| Crystal | Symmetry | Theory | Remark | E_form [eV/atom] |
|---|---|---|---|---|
| Cs2CuVO4 | Cmc21 | PBE+U | - | -2.0 |
| KAuSe | Cmcm | hybrid DFT (HSE06) | - | -0.8 |
| Sc2InSe4Cl | C2/m | DFT (PBEsol) | - | -1.3 |
| Pd2NiIn4 | R-3m | SevenNet-l3i5 (machine-learned potential) | - | -0.3 |
| Au6In2Sn | C2/m | DFT-LDA | doubtful: it includes the strain energy of another functional's geometry | -0.1 |
| MgCd4SSe4 | R3m | DFT (r2SCAN) | - | -0.9 |
| Pu2O2Te | P-3m1 | MACE-MPA-0 (machine-learned potential) | - | -2.7 |
| ordered PbSe0.5Te0.5 | Cm | LAK | doubtful: it includes the strain energy of another functional's geometry | -0.5 |
| Ag4AuSnSb2 | P-4m2 | DFT (r2SCAN) | - | 0.1 |
| MgCu2TiTe4 | I-4 | MACE-MPA-0 (machine-learned potential) | - | -0.4 |
| CaGe3Te4 | Pm | MACE-MPA-0 (machine-learned potential) | - | -0.5 |
| BT4 (BaTi4O9) | Pmmn | DFT (PBEsol) | - | -3.2 |
| HfTiNb2Si8 | P2 | DFT (r2SCAN) | - | -0.5 |
| Cs2Li2NiPdSe4 | Pmm2 | DFT (PBEsol) | - | -0.7 |
| Hf4Pt2In5 | P2/m | MS0 | doubtful: it includes the strain energy of another functional's geometry | -0.6 |
| AgPd5Cd2 | I4/mmm | DFT (PBEsol) | - | -0.2 |
| Ca3Re2O7 | I4/mmm | DFT (PBEsol) | - | -2.2 |
| V3WC4 | P4/mmm | DFT (r2SCAN) | - | -0.4 |
| EuPd2Si2 | P4/nmm | DFT (PBEsol) | - | -0.9 |
| CaCd2SSe2 | Imm2 | hybrid DFT (HSE06) | - | -1.2 |
| Lu4SiSe3 | I4/mmm | PET-OMat-S (machine-learned potential) | - | -1.5 |
| HfNiSi3 | Cmmm | DFT-LDA | - | -0.6 |
| V5MnFe4 | P4/mmm | PET-OMat-S (machine-learned potential) | - | -0.2 |
| Au9Li2Cu | Cmmm | DFT (PBEsol) | - | -0.2 |